According to HSE06 (relaxed in HSE06), H_i in a-In-Ga-Zn-O (In:Ga:Zn = 1:3:2) (structure 2, 168 atoms per cell, EF = EC, μ = ½E(H2)) (remark: a learned potential made the glass; the activation energy is too high, to judge by measurements) has a sum of the lowest formation energy and the long-range migration barrier, charge +1 of 0.72 eV. According to HISS, an O vacancy in amorphous Ga2O3 (180-atom sample no. 1, Fermi level at the conduction band minimum, against ½O2) (remark: a learned potential made the glass; not checked against measurements; the highest saddle's energy is only estimated) has a sum of the lowest formation energy and the long-range migration barrier, charge +2 of 6.78 eV. According to HSE06 hybrid DFT, interstitial H in amorphous In2O3 (180-atom sample no. 3, Fermi level at the conduction band minimum, against ½H2) (remark: a learned potential made the glass; the activation energy is too high, to judge by measurements) has a sum of the lowest formation energy and the long-range migration barrier, charge +1 of -0.34 eV. According to DD-PBE0, H_i in a-In-Ga-Zn-O (In:Ga:Zn = 1:3:6) (structure 4, 154 atoms per cell, EF = EC, μ = ½E(H2)) (remark: a learned potential made the glass; the activation energy is too high, to judge by measurements) has a sum of the lowest formation energy and the long-range migration barrier, charge +1 of 0.88 eV. At the r2SCAN meta-GGA level, oxygen vacancy in amorphous In–Zn–O (In:Zn = 1:1) (structure 6, 162 atoms per cell, EF = EC, μ = ½E(O2)) (remark: a learned potential made the glass; not checked against measurements) shows a sum of the lowest formation energy and the long-range migration barrier, charge +2 of 2.82 eV. At the DD-PBE0 level, H_i in amorphous InGaZnO4 with a low mass density of 4.75 g/cm³ (structure 7, 168 atoms per cell, EF = EC, μ = ½E(H2)) (remark: a learned potential made the glass; the activation energy is too high, to judge by measurements) shows a sum of the lowest formation energy and the long-range migration barrier, charge +1 of 1.20 eV. According to r2SCAN meta-GGA, oxygen vacancy in amorphous Ga–Zn–O (Ga:Zn = 1:5) (mean over samples, EF = E_CBM, vs. ½O2) (remark: a learned potential made the glass; not checked against measurements) has a sum of the lowest formation energy and the long-range migration barrier, charge +2 of 3.93 eV. According to HISS, interstitial H in amorphous In-Ga-Zn oxide (In:Ga:Zn = 10:1:1) (177-atom sample no. 7, Fermi level at the conduction band minimum, against ½H2) (remark: a learned potential made the glass; the activation energy is too high, to judge by measurements) has a sum of the lowest formation energy and the long-range migration barrier, charge +1 of 0.16 eV. At the HSE06 hybrid DFT level, oxygen vacancy in amorphous In–Ga–O (In:Ga = 1:5) (structure 1, 180 atoms per cell, EF = EC, μ = ½E(O2)) (remark: a learned potential made the glass; not checked against measurements) shows a sum of the lowest formation energy and the long-range migration barrier, charge +2 of 4.53 eV. At the HSE06 hybrid DFT level, H_i in a-In-Ga-Zn-O (In:Ga:Zn = 5:1:3) (structure 2, 168 atoms per cell, EF = EC, μ = ½E(H2)) (remark: a learned potential made the glass; the activation energy is too high, to judge by measurements) shows a sum of the lowest formation energy and the long-range migration barrier, charge +1 of 0.04 eV. According to HSE06 hybrid DFT, O-vacancy defect in a-In-Ga-Zn-O of metal composition In:Ga:Zn = 2:1:1 (atomic) (structure 1, 171 atoms per cell, EF = EC, μ = ½E(O2)) (remark: a learned potential made the glass; not checked against measurements; corrected for the glass's own relaxation) has a sum of the lowest formation energy and the long-range migration barrier, charge +2 of 3.56 eV. At the DD-PBE0 level, hydrogen interstitial (H_i) in amorphous In-Ga oxide with In:Ga = 1:1 (structure 5, 180 atoms per cell, EF = EC, μ = ½E(H2)) (remark: a learned potential made the glass; the activation energy is too high, to judge by measurements) shows a sum of the lowest formation energy and the long-range migration barrier, charge +1 of 0.77 eV. According to r2SCAN meta-GGA, an O vacancy in amorphous In-Ga-Zn oxide (In:Ga:Zn = 5:1:6) (162-atom sample no. 7, Fermi level at the conduction band minimum, against ½O2) (remark: a learned potential made the glass; not checked against measurements; corrected for the glass's own relaxation) has a sum of the lowest formation energy and the long-range migration barrier, charge +2 of 2.55 eV. At the HSE06 hybrid DFT level, hydrogen interstitial (H_i) in amorphous In-Ga oxide with In:Ga = 3:1 (mean over samples, EF = E_CBM, vs. ½H2) (remark: a learned potential made the glass; the activation energy is too high, to judge by measurements) shows a sum of the lowest formation energy and the long-range migration barrier, charge +1 of -0.04 eV. At the HSE06 hybrid DFT level, hydrogen interstitial (H_i) in amorphous In-Zn oxide with In:Zn = 1:3 (structure 7, 153 atoms per cell, EF = EC, μ = ½E(H2)) (remark: a learned potential made the glass; the activation energy is too high, to judge by measurements) shows a sum of the lowest formation energy and the long-range migration barrier, charge +1 of -0.05 eV. At the HSE06 (relaxed in HSE06) level, O-vacancy defect in a-In-Ga-Zn-O of metal composition In:Ga:Zn = 2:1:2 (atomic) (structure 6, 161 atoms per cell, EF = EC, μ = ½E(O2)) (remark: a learned potential made the glass; not checked against measurements; the highest saddle's energy is only estimated; corrected for the glass's own relaxation) shows a sum of the lowest formation energy and the long-range migration barrier, charge +2 of 3.33 eV. According to HISS, O-vacancy defect in a-In-Ga-Zn-O of metal composition In:Ga:Zn = 3:1:2 (atomic) (structure 5, 168 atoms per cell, EF = EC, μ = ½E(O2)) (remark: a learned potential made the glass; not checked against measurements; the highest saddle's energy is only estimated) has a sum of the lowest formation energy and the long-range migration barrier, charge +2 of 4.15 eV. At the DD-PBE0 level, H_i in a-In-Ga-Zn-O (In:Ga:Zn = 4:2:3) (structure 1, 168 atoms per cell, EF = EC, μ = ½E(H2)) (remark: a learned potential made the glass; the activation energy is too high, to judge by measurements; the highest saddle's energy is only estimated) shows a sum of the lowest formation energy and the long-range migration barrier, charge +1 of 0.70 eV. At the DD-PBE0 level, O-vacancy defect in a-In-Ga-Zn-O of metal composition In:Ga:Zn = 3:1:1 (atomic) (structure 7, 168 atoms per cell, EF = EC, μ = ½E(O2)) (remark: a learned potential made the glass; not checked against measurements; the highest saddle's energy is only estimated; corrected for the glass's own relaxation) shows a sum of the lowest formation energy and the long-range migration barrier, charge +2 of 3.14 eV. According to HSE06 (relaxed in HSE06), hydrogen interstitial (H_i) in amorphous Ga-Zn oxide with Ga:Zn = 1:1 (structure 1, 162 atoms per cell, EF = EC, μ = ½E(H2)) (remark: a learned potential made the glass; the activation energy is too high, to judge by measurements) has a sum of the lowest formation energy and the long-range migration barrier, charge +1 of 0.91 eV. According to HISS, hydrogen interstitial (H_i) in amorphous In-Zn oxide with In:Zn = 1:2 (structure 1, 156 atoms per cell, EF = EC, μ = ½E(H2)) (remark: a learned potential made the glass; the activation energy is too high, to judge by measurements) has a sum of the lowest formation energy and the long-range migration barrier, charge +1 of 0.50 eV. According to DD-PBE0, oxygen vacancy in amorphous In–Ga–O (In:Ga = 2:1) (structure 6, 180 atoms per cell, EF = EC, μ = ½E(O2)) (remark: a learned potential made the glass; not checked against measurements; corrected for the glass's own relaxation) has a sum of the lowest formation energy and the long-range migration barrier, charge +2 of 3.74 eV. At the HSE06 (relaxed in HSE06) level, interstitial H in amorphous In-Ga-Zn oxide (In:Ga:Zn = 2:3:1) (174-atom sample no. 3, Fermi level at the conduction band minimum, against ½H2) (remark: a learned potential made the glass; the activation energy is too high, to judge by measurements) shows a sum of the lowest formation energy and the long-range migration barrier, charge +1 of 0.59 eV. According to HISS, interstitial H in amorphous In-Ga-Zn oxide (In:Ga:Zn = 1:1:4) (156-atom sample no. 6, Fermi level at the conduction band minimum, against ½H2) (remark: a learned potential made the glass; the activation energy is too high, to judge by measurements) has a sum of the lowest formation energy and the long-range migration barrier, charge +1 of 0.64 eV.